Sr2ZnTe2F2 (P-4m2, #115) by LDA (remark: without LO-TO splitting) -> highest phonon wavenumber at q = 0 (without LO–TO splitting) 291 cm^-1
BaSnPbO3 (Cc, #9) by PBEsol -> computed VBM–CBM gap 1.48 eV
PtS (R3m, #160) by r2SCAN (remark: without LO-TO splitting) -> highest phonon wavenumber at q = 0 (without LO–TO splitting) 376 cm^-1
HgInPTe (R3m, #160), (10-10) in-plane biaxial strain of +1.5% by PET-MAD-S 1.6 (machine-learned potential) -> min. optical phonon freq. at Γ (imag. as negative) 33.96 cm^-1
Cd2SSe (I4_1/amd, #141), (001) in-plane biaxial strain of -1.5% by r2SCAN -> computed smallest direct gap 1.140 eV
Ba3Lu2S6 (I4/mmm, #139) by LDA -> computed smallest direct gap 1.332 eV
Li2Zn2AsP (Cm, #8) by PBEsol -> bulk modulus K 67 GPa
Hf2TiRuN4 (P2/m) by MACE-MPA-0 (machine-learned potential) -> VRH shear modulus G 80.93 GPa, modulus of elasticity (Hill average) 213.0 GPa, ν_VRH 0.316, polycrystalline P-wave velocity 5.258 km s⁻¹, transverse elastic wave velocity in the polycrystal 2.727 km s⁻¹, ΘD (elastic) 412.1 K